Simulation summary

According to DFT (r2SCAN), the Σ5 (001) twist grain boundary in rock-salt MgO has a minimum Mg-Mg separation of 2.76 Å, a shortest Mg-O distance of 1.91 Å and a minimum O-O separation of 2.77 Å.